First-principles data

Pt2Ag3(0 0 1) slab (I4/mmm), 10.3 Å thick layer by HSE -> workfunction 4.27 eV